3C-SiC, H interstitial next to the H interstitial, in its lowest form at each charge by r²SCAN (remark: the pair may not be bound; not checked against measurements) -> lowest principal value of the elastic dipole (positive if it expands the crystal) (charge +2, Fermi level at the valence band top) -0.7 eV, middle principal value of the elastic dipole (positive if it expands the crystal) (charge +2, Fermi level at the valence band top) 10.5 eV, highest principal value of the elastic dipole (positive if it expands the crystal) (charge +2, Fermi level at the valence band top) 11.9 eV
quartz (SiO$_2$) (space group P3$_2$21), Nb substitutional on Si, net spin 2 μB at charge -1 and 1 μB at charge -2 by HSE06 (remark: a lower electronic state was found; one vibration describes it poorly; from an extrapolated curve; such values missed their lab check) -> Huang Rhys factor (charge -2, from the geometry of charge -1) 68
amorphous ternary oxide containing indium and zinc in a mole ratio of 1 to 5, H atom (neighbours Zn at 1.71 Å (which has 3 O), Zn at 1.72 Å (4 O); nearest O at 2.35 and 2.70 Å) at an O vacancy holding two H (charge +1; as two H on metals; the missing O was bonded to 4 Zn; nearest metals Zn at 1.8 Å, Zn at 1.9 Å, Zn at 2.3 Å, Zn at 2.4 Å and Zn at 3.1 Å) by HSE06 on r2SCAN geometries (remark: a learned potential made the glass; the structure isn't a minimum in HSE06; this form is never the stable one in HSE06) -> isotropic ¹H hyperfine coupling 625 MHz, principal ¹H hyperfine value (smallest in size) 623 MHz, principal ¹H hyperfine value (middle in size) 624 MHz, principal ¹H hyperfine value (largest in size) 627 MHz
non-crystalline In–Ga–Zn oxide with [In]:[Ga]:[Zn] = 3:1:2, O atom (bonded to 1 In, 1 Ga and 2 Zn; 3.82 Å from the defect) at interstitial H (charge +1; as a hydroxyl; nearest metals In at 2.5 Å, Zn at 2.5 Å, Zn at 2.5 Å, Ga at 2.7 Å and Ga at 3.0 Å) by HSE06 on r2SCAN geometries (remark: such values missed their lab check; a learned potential made the glass) -> quadrupole coupling C_Q of ¹⁷O 2.78 MHz
Ir(111), with a quarter layer of O in fcc hollows (2×2), surface Ir atom (bonded to O and 9 Ir, and to O of the adsorbate; 1.1 Å below the adsorbate-free surface's top heavy atom) beside intact adsorbed RuO4, coverage 0.98 per nm² by r2SCAN+rVV10 (remark: a bond of the surface opens) -> bond length Ir-O 2.06 Å, shortest bond length Ir-Ir 2.60 Å, longest bond length Ir-Ir 2.97 Å, bond length Ir-O (to the adsorbate) 2.02 Å
otherwise H-covered Si(001)-2×1, reaction SiH3* + H* → SiH2* + H2(g) (elimination from an adsorbed fragment; the group's H leaves with the other site's H) at the two atoms of one dimer (Ge-SiH3 and Ge-H), 2.36 nm² cell by RPBE//r2SCAN+rVV10 (remark: not checked against measurements) -> reaction energy (to the separated products, at the best site found) 1.01 eV
complexation equilibrium [SnCl(OH)$_3$(H$_2$O)$_2$] + H⁺ + Cl⁻ ⇌ [SnCl$_2$(OH)$_2$(H$_2$O)$_2$] + H$_2$O in aqueous medium by r2SCAN-D4/SMD//B3LYP-D4 with 12 explicit outer waters (remark: not checked against measurements, and ωB97M-V/SMD's mean absolute error on binding constants is 1.8 log units) -> log10 of the equilibrium constant at 25 °C -2.2
gaseous Mo(EtCp)(CO)2⁻, singlet, anion of: dicarbonyl(ethylcyclopentadienyl)molybdenum by PBE0-D3(BJ)//ωB97X-D3(BJ) -> electronic energy of the triplet relative to the singlet 0.18 eV
gas-phase reaction GaF$_2$(NH$_2$)⁻ → GaF$_2$⁻ + NH$_2$ by ωB97M-V//ωB97X-D3(BJ) (remark: not checked against measurements) -> dissociation energy at 0 K 1.72 eV
isolated system of one neutral nitrogen atom and one neutral silicon atom, lowest electronic state found, classical scattering by the repulsive part of the potential, by centre-of-mass energy by scalar-relativistic Hartree-Fock (remark: not checked against measurements; the basis may hold a barely bound electron too tightly) -> momentum-transfer cross section (at 3000 eV) 0.156 Å²
the reaction W(CH3NCH2)(N(CH3)2)* → W(N(CH3)2)* + CH3NCH2* on W(110) by harmonic transition-state theory on r2SCAN+rVV10//rev-vdW-DF2 (remark: the same calculation in rev-vdW-DF2 missed its lab check on barriers) -> log10 of the forward rate constant in s⁻¹ (200 °C) -0.4, log10 of the forward rate constant in s⁻¹ (300 °C) 2.0, log10 of the forward rate constant in s⁻¹ (400 °C) 3.7, log10 of the backward rate constant in s⁻¹ (300 °C, per site at unit coverages) 7.2
hydroxylated ($\bar{1}$11) surface of monoclinic ZrO$_2$, with 4.5 bridging OH groups per nm², MoCl5 adsorbed on a full inhibitor layer of bis(dimethylamino)dimethylsilane (bound by SiMe2(NMe2)2 + H* → SiC4H12N* + C2H7N; 2.3 per nm²), 1.33 nm² cell by HSE06-D3(BJ)//r2SCAN+rVV10 (remark: not checked against measurements; the reference layer relaxed to a lower form) -> molecular adsorption energy (negative if bound) -0.53 eV
rhombohedral Pb$_2$ZrTiO$_6$ (space group R3m), P substitutional on O, on the 9b site with 1 Zr + 1 Ti + 1 Pb neighbours at a mean 2.19 Å, in the growth that favours it most, with chemical potentials relative to the elements of -3.52 eV for P and -2.49 eV for O by r2SCAN with HSE06 band edges (remark: an unsure finite-size correction; not checked against measurements) -> formation energy with Fermi level at valence band top (charge +5) -4.14 eV
C (space group Fd-3m), F on C's site, charge 0, spin 3/2, about C3v symmetry, nucleus: C with 4 C at 1.53 to 1.55 Å, 2.32 Å from the atom with the most spin, mean of 6 alike by HSE06 (remark: a state with opposed spins is lower; not HSE06's ground state) -> isotropic ¹³C hyperfine coupling a 13.1 MHz, axial ¹³C hyperfine coupling b (A∥ = a + 2b) 1.49 MHz, net spin on the atom (in its Voronoi cell) 0.036 electrons, net s spin on the atom (in its PAW sphere) 0.006 electrons, net p spin on the atom (in its PAW sphere) 0.020 electrons
gaseous Si(SiCl3)Cl2, name: dichloro(trichlorosilyl)silicon by CCSD(T)//ωB97X-D3(BJ) (remark: not checked against measurements) -> vertical ionization energy 8.57 eV, vertical electron affinity 2.23 eV, adiabatic electron affinity 3.13 eV, anion vertical detachment energy 3.86 eV
bare (110) face of RuAl, C atom (in C8H12Pt; bonded to H, 2 C and Pt) of reacted Pt(MeCp)Me3 (split into C8H12Pt (on Al and Ru), CH3 (on Al and Ru) and H (on Ru)), coverage 1.00 per nm² by r2SCAN ΔSCF on r2SCAN+rVV10 geometries (remark: its lab check passed, but had no case like this; other products may be lower) -> core-level C 1s binding energy (from the Fermi level, calibrated to one measured line) 283.95 eV